DFT results

* amorphous 2:1:3 indium-gallium-zinc oxide, O atom (bonded to 2 In and 1 Ga; 3.77 Å from the defect) at interstitial H (charge +1; as a hydroxyl; nearest metals Zn at 2.4 Å, Zn at 2.4 Å, In at 2.7 Å, In at 2.8 Å and In at 2.8 Å): r²SCAN (remark: such values missed their lab check; a learned potential made the glass) quadrupole coupling C_Q of ¹⁷O 4.91 MHz, field-gradient asymmetry η 0.42